DFT results

DFT (r2SCAN) gives the (102) surface of Ti2VPd (P4/mmm) a workfunction of 4.25 eV. r²SCAN+rVV10 predicts that monoclinic ordered AgGaTe0.5Se1.5 (C2) has a lattice thermal conductivity along the a axis at room temperature from the Boltzmann transport equation with r2SCAN of 0.62 W/mK, a κ_lat,b (300 K, BTE, r2SCAN) of 0.61 W/mK, a r2SCAN BTE lattice thermal conductivity along c at room temperature of 0.71 W/mK, a phonon mean free path at 50% cumulative lattice thermal conductivity at room temperature (BTE, r2SCAN) of 4.4 nm, an isotropic average of the lattice thermal conductivity tensor at room temperature without isotopic disorder (phonon Boltzmann equation, r2SCAN meta-GGA) of 0.65 W/mK and a four-phonon scattering fraction for heat-carrying modes at room temperature from the Boltzmann transport equation with r2SCAN of 28.0 %. Eliashberg theory (on r²SCAN's linear response, with PBEsol's spin-orbit correction) gives ScHf3Zr2 (P-62m) a Sommerfeld coefficient γ (r2SCAN, SOC-corrected where applicable) of 9.98 mJ/(mol K²), an anisotropic Eliashberg Tc with the r2SCAN functional (incl. SOC correction, if any) of 0.0 K, an electron-phonon coupling parameter λel-ph of 0.28, an isotropic Eliashberg Tc of 0.0 K, a λ⟨ω²⟩ (r2SCAN, with any SOC correction) of 70 meV² and a logarithmic average phonon frequency ω_log in r2SCAN, including any spin-orbit correction of 13.9 meV. DFT (r2SCAN) predicts that double perovskite TaLa2LiO6 has a shear modulus μ of 57 GPa and a modulus of elasticity in tension of 145 GPa. DFT (r2SCAN) predicts that orthorhombic VPaO5 (Pbcm) has a net spin moment of 0.00 μB per atom. hybrid DFT (HSE06) gives monoclinic PbTa2O6 (lead metatantalate) (C2/c) a mean atomic volume of 13.2 Å3/atom. DFT (PBEsol) gives a (110)-oriented surface of half-Heusler NiTiSb (spin-unpolarized) a specific surface energy of 1.25 J/m2. hybrid DFT (HSE06) predicts that orthorhombic TiGeTe4 (Cmc2_1) has a calculated energy band gap of 0.62 eV. an optimally tuned hybrid (PBE-based, with a spin-orbit correction) predicts that tetragonal ZnLi2SiTe4 (I-42m) has a calculated Eg^dir − Eg (optimally tuned hybrid) of 0.11 eV. r²SCAN+rVV10 gives sylvite (muriate of potash) a net spin moment of 0.00 μB per atom. DFT (r2SCAN) gives BaCu3Ge2 (P6/mmm) a mean atomic volume of 18.5 Å3/atom. r²SCAN, of the electrons alone, at long wavelengths gives rhombohedral ordered Cd0.8Zn0.2S (R3m) an optical birefringence of 0.015 and an optical index n of 2.347. DFT (r2SCAN) gives CaNi2Al (P63/mmc) a net spin moment of 0.00 μB per atom. DFT (r2SCAN) gives rhombohedral TmKO2 (R-3m) a ΔHf of -3.10 eV per atom. r²SCAN+U gives tetragonal CoRb2Cl5 (P4/mmm) a net spin moment of 0.00 μB per atom. DFT (r2SCAN) predicts that orthorhombic AlAuLa (Pnma) has a bulk modulus of 67 GPa. hybrid DFT (HSE06) gives rhombohedral CePbBa2O6 (R-3) a high-frequency dielectric constant of 4.55, a lowest Γ-point optical vibrational wavenumber of 8 cm-1 and a highest optical phonon frequency for q → 0 including the nonanalytic term of 689 cm-1. DFT (r2SCAN) gives TiTa2Nb2 (C2/m) a net spin moment of 0.00 μB per atom. phonons at Γ and the response to a field (r²SCAN) gives pyrite-type MgSe2 a zero-frequency dielectric constant ε(0) given to AMSET of 10.1 and an effective polar-optical-phonon (POP) energy of 36 meV. DFT (r2SCAN) predicts that hexagonal ordered Ti2Ga0.5Al0.5N (P-6m2) has a crystal density of 5.05 g/cm^3, a decomposition energy ΔEd (compound minus competing phases) of 0 meV per atom, a cohesive energy (E_coh) of 5.65 eV per atom and an electronic density of states at the Fermi level N(EF) of 0.44 per eV per atom. r²SCAN+rVV10 gives orthorhombic GaAg2Te3 (Imm2) a bulk modulus of 47 GPa. DFT (r2SCAN) gives Sc3AgS (Pnma) a shear modulus μ of 41 GPa and a modulus of elasticity in tension of 105 GPa. hybrid DFT (HSE06) predicts that double perovskite barium magnesium tungstate has a calculated energy band gap of 4.34 eV. r²SCAN+rVV10 gives a (21-31)-oriented surface of hexagonal In4RhNiLu3 (P-6) (spin-unpolarized) a specific surface energy of 1.54 J/m2.